formula & system & method & remark & result \\
\hline
bare Ru(0001) & reaction [C3H8N]* + Hf(NMe2)4 → NMe2* + [C3H8N]Hf(NMe2)3* (Hf(NMe2)4 = tetrakis(dimethylamido)hafnium) at a full inhibitor layer of trimethylamine (bound by NMe3 → C3H8N* + ½ H2; 3.2 per nm²), 1.57 nm² cell & r²SCAN+rVV10 & not checked against measurements; from a constrained structure, not a true saddle; the true top may be higher & transition-state energy (relative to the separated reactants) 0.63 eV; activation barrier (from the adsorbed state) 1.44 eV \\
bare TiN(100) & reaction MoO2Cl2 → MoO2Cl* + Cl* at a full inhibitor layer of ethanethiol (bound by EtSH → C2H5S* + ½ H2; 5.0 per nm²), 1.78 nm² cell & r²SCAN+rVV10 & not checked against measurements; from a constrained structure, not a true saddle & transition-state energy (relative to the separated reactants) -1.96 eV; shift of the transition-state energy by the inhibitor (inhibited less uninhibited surface, each at its best site) 1.99 eV \\
methylated a-SiO2 slab modeling SiOCH, bearing 2.8 Si-CH3 groups and 1.4 OH groups per nm² & reaction [C4H12NSi]* + Ru(tmm)(CO)3 → [C4H12NSi]Ru(tmm)(CO)2* + CO (Ru(tmm)(CO)3 = tricarbonyl(trimethylenemethane)ruthenium) at a full inhibitor layer of bis(dimethylamino)dimethylsilane (bound by SiMe2(NMe2)2 + H* → SiC4H12N* + C2H7N; 0.7 per nm²), slab cell with a surface area of 1.45 nm² & r²SCAN+rVV10 & not checked against measurements; an unconfirmed saddle; one patch of a glass that a learned potential made; the slab may have a lower form & transition-state energy (relative to the separated reactants) 1.36 eV; activation barrier (from the adsorbed state) 1.96 eV \\
non-crystalline HfO2 with 6.7 surface OH groups per square nanometer & reaction O-H* + HfCpCl3 → O-HfCl3* + CpH (HfCpCl3 = trichloro(cyclopentadienyl)hafnium) at a full inhibitor layer of (dimethylamino)trimethylsilane (bound by SiMe3(NMe2) + H* → SiC3H9* + C2H7N; 2.5 per nm²), less one molecule per cell,, slab cell with a surface area of 1.19 nm² & r²SCAN+rVV10 & not checked against measurements; one patch of a glass that a learned potential made & transition-state energy (relative to the separated reactants) -0.05 eV; activation barrier (from the adsorbed state) 1.23 eV; shift of the transition-state energy by the inhibitor (inhibited less uninhibited surface, each at its best site) 1.18 eV; reaction energy (from the separated reactants to the adsorbed products) -0.47 eV; reaction energy (from the separated reactants to the separated products) -0.40 eV \\
hydrogenated amorphous silicon carbon nitride (SiCN:H) with 39 at.% H (model composition Si36N22C28H54) & reaction Si-CH3 + CH3OH → Si-OCH3 + CH4 of one molecule with one Si-CH3 bond, scission of one 1.87 Å bond chosen for its low-lying transition state, with 2 N and 2 C around the attacked silicon and 3 H and 1 Si around the leaving carbon, whose other bonds lie 109°, 110° and 114° from it & r²SCAN on r²SCAN+rVV10 geometries & barely checked against measurements; the glass is a bond-switching model; probably about 0.2 eV too low, to judge by coupled cluster on molecules & transition-state energy (relative to the free gas and the empty glass) 1.62 eV; activation barrier (from the molecule's lowest state beside the bond) 1.66 eV \\
W (110), bare & reaction Hf(NMe2)4 → Hf(NMe2)3* + NMe2* (Hf(NMe2)4 = tetrakis(dimethylamido)hafnium) at a full inhibitor layer of ethanethiol (bound by EtSH → C2H5S* + ½ H2; 6.1 per nm²), less one molecule per cell,, slab cell with a surface area of 1.48 nm² & r²SCAN+rVV10 & not checked against measurements; an unconfirmed saddle & transition-state energy (relative to the separated reactants) 1.38 eV; activation barrier (from the adsorbed state) 2.07 eV; shift of the transition-state energy by the inhibitor (inhibited less uninhibited surface, each at its best site) 4.96 eV \\
amorphous SiBCN (hydrogen content 8 at.%, cell composition Si28B24N54C8H10) & reaction Si-N + H2 → Si-H + H-N of one molecule with one Si-N bond, one Si–N bond (1.97 Å, chosen for a low saddle-point energy), Si under attack 4-fold coordinated by N, leaving N shared by 1 B and 3 Si at 82°, 106° and 126° to the bond & r²SCAN on r²SCAN+rVV10 geometries & barely checked against measurements; the glass is a bond-switching model; this glass's gap and easiest reactions may be those of defects; probably about 0.2 eV too low, to judge by coupled cluster on molecules & transition-state energy (relative to the free gas and the empty glass) 0.90 eV; activation barrier (from the molecule's lowest state beside the bond) 0.91 eV \\
a-Al2SiO5 & reaction Si-O + HF → Si-F + H-O of one molecule with one Si-O bond, for cleavage of an individual 1.58 Å Si–O bond chosen for a low-lying transition state, target Si bearing 4 O, departing O shared by 1 Si and 1 Al, bridging angle 142° & r²SCAN on r²SCAN+rVV10 geometries & barely checked against measurements; a learned potential made the glass; other bonds change too; probably about 0.2 eV too low, to judge by coupled cluster on molecules; the search is unsure in glasses with a metal; the highest of 4 saddles; the H passes by way of another atom; the attacked bond doesn't fully break & transition-state energy (relative to the free gas and the empty glass) 0.02 eV; activation barrier (from the molecule's lowest state beside the bond) 0.60 eV \\
amorphous Si3N4 with 4.3 NH2 and 4.3 NH per nm² & reaction N-H* + Hf(NEtMe)4 → N-Hf(NEtMe)3* + HNEtMe (Hf(NEtMe)4 = tetrakis(ethylmethylamido)hafnium) at a full inhibitor layer of butanal (bound by butanal → C4H8O*; 0.9 per nm²), 1.16 nm² cell & optB88-vdW//r²SCAN+rVV10 & not checked against measurements; its edge-sharing tetrahedra may be unusually reactive; one patch of a glass that a learned potential made; the slab has a lower form & transition-state energy (relative to the separated reactants) -0.98 eV; shift of the transition-state energy by the inhibitor (inhibited less uninhibited surface, each at its best site) -0.02 eV; reaction energy (from the separated reactants to the adsorbed products) -1.59 eV; reaction energy (from the separated reactants to the separated products) -1.06 eV \\
Cu (111), bare & reaction Ru(tmm)(CO)3 → Ru(CO)3* + tmm* (Ru(tmm)(CO)3 = tricarbonyl(trimethylenemethane)ruthenium) at a full inhibitor layer of 2,2,6,6-tetramethyl-3,5-heptanedione (enol) (bound by Hthd → C11H19O2* + ½ H2; 1.3 per nm²), slab cell with a surface area of 1.48 nm² & rev-vdW-DF2//r²SCAN+rVV10 & not checked against measurements; from a constrained structure, not a true saddle; the inhibitors move aside, over an unknown barrier; the top may be a constrained point on the way into the layer & transition-state energy (relative to the separated reactants) 0.84 eV; shift of the transition-state energy by the inhibitor (inhibited less uninhibited surface, each at its best site) 0.84 eV \\
Pt (111), bare & reaction Hf(NMe2)4 → C8H23HfN4* + H* (by C-H scission; Hf(NMe2)4 = tetrakis(dimethylamido)hafnium) at a full inhibitor layer of butanethiol (bound by BuSH → C4H9S* + ½ H2; 5.4 per nm²), slab cell with a surface area of 1.67 nm² & optB88-vdW//r²SCAN+rVV10 & not checked against measurements; a higher saddle may lie on the way; a surface atom is drawn up, over an unknown barrier; an unconfirmed saddle & transition-state energy (relative to the separated reactants) 1.64 eV; activation barrier (from the adsorbed state) 2.45 eV; shift of the transition-state energy by the inhibitor (inhibited less uninhibited surface, each at its best site) 4.55 eV \\
Mo (110), bare & reaction [CH2O]* + HfCl4 → Cl* + [CH2O]HfCl3* at a full inhibitor layer of trimethoxy(propyl)silane (bound by Si(nPr)(OMe)3 → SiC5H13O2* + CH2O* + ½ H2; 2.0 per nm²), slab cell with a surface area of 1.54 nm² & optB88-vdW//r²SCAN+rVV10 & not checked against measurements & transition-state energy (relative to the separated reactants) 0.25 eV; activation barrier (from the adsorbed state) 0.88 eV; reaction energy (from the separated reactants to the adsorbed products) -0.81 eV \\